Calculations on SrCoAl2 in Cmcm with PBEsol yield a Debye temperature Θ_D from the average sound velocity of 369.4 K.
Calculations on Rb2GeBr2I2 in I4/mmm with HSE06 yield a Debye temperature Θ_D from the average sound velocity of 131.1 K.
With GFN1-xTB (tight binding), we obtain for Al4GaAs5 in I-4 a Debye temperature Θ_D from the average sound velocity of 309.6 K.
With LDA, we obtain for KHF2 in C2/m (lattice fixed to that of TlHF2) a Debye temperature Θ_D from the average sound velocity of 282.1 K.
With r2SCAN, we obtain for ZrTiPt2Si2 in P-4m2 a Debye temperature Θ_D from the average sound velocity of 362.1 K.
With r2SCAN, we obtain for Sr2LuInTe4 in P2/m (on the lattice of Sr2LaInTe4) a Debye temperature Θ_D from the average sound velocity of 185.4 K.
Calculations on Y4STe5 in C2/m with r2SCAN yield a Debye temperature Θ_D from the average sound velocity of 204.2 K.
Calculations on RbMg3CdP3 in Pmm2 (lattice fixed to that of CsMg3CdP3) with r2SCAN yield a Debye temperature Θ_D from the average sound velocity of 235.8 K.
Calculations on SrGeF6 in R-3 with LDA (remark: doubtful: it relaxed to a cell whose proportions differ from the given one's by over 8%) yield a Debye temperature Θ_D from the average sound velocity of 237.1 K.
With PBEsol, we obtain for Mg2PbSnSe4 in Pmm2 a Debye temperature Θ_D from the average sound velocity of 258.4 K and a directional harmonic mean hole mass ⟨1/m_h*⟩⁻¹ of 0.270 m_e.
Calculations on KTl3I4 in Cmmm with r2SCAN yield a Debye temperature Θ_D from the average sound velocity of 101.4 K.
Calculations on TiSn4 in Cmmm with rVV10 yield a Debye temperature Θ_D from the average sound velocity of 243.7 K.
Calculations on Zr4HfAlN6 in C2/m with PBEsol yield a Debye temperature Θ_D from the average sound velocity of 529.2 K.
Calculations on CdZnS2 in P4/mmm with N12 yield a Debye temperature Θ_D from the average sound velocity of 333.1 K.
Calculations on BeCo2Si in P4/mmm with vdW-DF2 yield a Debye temperature Θ_D from the average sound velocity of 588.3 K.
With PBEsol, we obtain for MgCdSeTe in R3m a Debye temperature Θ_D from the average sound velocity of 185.0 K.
With PBEsol, we obtain for BaSF in C2/m a Debye temperature Θ_D from the average sound velocity of 263.1 K.
Calculations on MgSbTe2I in C2/m with PBEsol yield a Debye temperature Θ_D from the average sound velocity of 177.1 K.
With PBEsol, we obtain for CaLaCuSSe2 in Cmcm a Debye temperature Θ_D from the average sound velocity of 262.6 K and a directional harmonic mean hole mass ⟨1/m_h*⟩⁻¹ of 0.708 m_e.
Calculations on NiMoCl6 in R-3 with PBEsol yield a Debye temperature Θ_D from the average sound velocity of 333.0 K.
Calculations on Sr2IrO4 in P4/mmm with SevenNet-0 (machine-learned potential) yield a Debye temperature Θ_D from the average sound velocity of 258.1 K.
Calculations on In3S4 in Cmmm (lattice fixed to that of Sc3S4) with PBEsol yield a Debye temperature Θ_D from the average sound velocity of 358.0 K.
With AM05, we obtain for HgMgS2 in R3m a Debye temperature Θ_D from the average sound velocity of 213.0 K.
With PET-MAD-S 1.6 (machine-learned potential), we obtain for Zr2WTi2C5 in R-3m (R-3m ordering, 25% unlike pairs) a Debye temperature Θ_D from the average sound velocity of 682.8 K.